Within PBEsol, PbGe3Si14C2 (Pm) is found to have a ΔHf of 0.29 eV atom⁻¹.